[rev-vdW-DF2] bare Co(0001), ordered monolayer of the carboxylic acid C7HF5O2 (R-COOH → RCOO* + ½ H2, R = pentafluorophenyl), 3.81 molecules per nm², 2 per cell (remark: not checked against measurements; uncertain by about 0.2 μB): spin moment of the ferromagnetic slab after coating minus that before = -0.1 μB per molecule